Calculated properties

When Zr₂Rh₅Si₃ (Cmc2₁, #36) is calculated with DFT-r2SCAN, the mass density is 8.69 g/cm^3, the formation energy ΔE_cp relative to the most competing phases is 48 meV atom⁻¹, the atomization energy per atom is 6.24 eV per atom and the D(E_F) is 0.46 per eV per atom.